r2SCAN+rVV10 predicts that Li2Sr2Zn (Immm) has an atomic volume of 30.2 Å³/atom.

ensemble Monte Carlo (on r2SCAN's valleys corrected by HSE06, with an input set by hand) gives tetragonal HgBeTe2 (I-42d, #122) (bands: hse06, direction: fastest, kelvin: 300, field: 100, length: 50, height: 0.078) (remark: with an input chosen by hand) a maximum electron drift velocity of 0.76 10⁷ cm/s, an E-field to attain 90% of max. electron velocity of 66 kV/cm, a percentage fall in electron velocity from its maximum on doubling the field of 8 %, an electron drift velocity v_d at E = 100 kV/cm of 0.75 10⁷ cm/s, an average energy per electron in an electric field of 100 kV/cm of 0.221 eV and an average electron velocity over the first 50 nm at 100 kV/cm of 0.93 10⁷ cm/s.

r²SCAN gives a tetragonal CaRhAl4Si2(001) slab (P4/mmm, #123) a surface energy γ of 0.93 J m-2.

HSE predicts that trigonal AlSiO3 (P-31m, #162) has a calculated energy band gap of 5.14 eV.